Computed values

With rev-vdW-DF2, we obtain for Br-precovered Mo(110) (6.2 Br per nm²) with adsorbed SiH4 (slab area 1.12 × 10⁻¹⁴ cm² per cell) (remark: an adsorbed state may be short-lived; it may split as it lands) a Bader charge on the adsorbate (net) of -0.57 e, a change in work function due to adsorption of 0.13 eV and a harmonic ν_max of the adsorbate of 2135 cm^-1.
With DFT-HSE06, we obtain for the F dopant at the O site of amorphous Ga-Zn-O with cation ratio Ga:Zn = 1:5 (O site originally coordinated by two Zn (1.88, 1.90 Å) and one Ga (1.98 Å), Fermi level at the CBM, referenced to ½F2 and ½O2) (remark: a learned potential made the glass; not checked against measurements; one site in one model) a formation energy at charge +1 of -1.29 eV and a formation energy at charge -1 of 0.48 eV.